DFT results

When NaBrF6 (R-3) is calculated with r2SCAN, the me* (∥ ab) is 12 mₑ and the electron effective mass me* along the c direction is 7.3 mₑ. We ran r2SCAN on AgCrZrS4 (Imma) and found that its occupied S 3p band center relative to the valence band maximum is -3.07 eV. When Na2Se·5H2O (Cmcm) is calculated with r2SCAN+rVV10, the average partial charge on sodium by Bader partitioning is 0.89 e, the average partial charge on oxygen by Bader partitioning is -1.26 e, the average partial charge on hydrogen by Bader partitioning is 0.58 e and the average partial charge on selenium by Bader partitioning is -1.26 e. We ran r2SCAN+U on Mn5In3O12 (P1) and found that its magnetic moment per atom is 1.00 μB per atom.